MgZn$_5$ [P-62m]; r²SCAN; ρ 6.311 g cm⁻³; average nearest-neighbor distance ⟨d$_{NN}$⟩ 2.658 Å; unit cell dimension a 5.023 Å; c-axis length 4.230 Å; ⟨d⟩ from the Mg site to its 12 NNs 2.915 Å